DFT results

When the interface of GaN with HfO2 is measured, the valence band offset is 0.5 eV (GaN's edge is the higher, ALD film, XPS). r2SCAN with hybrid band edges gives amorphous HfO2 on GaN(0001) (remark: a learned potential made the glass; this method failed its lab check) a valence band discontinuity (barrier for holes from GaN into HfO2) of 0.92 eV and a CBM of HfO2 above the VBM of GaN of 5.10 eV.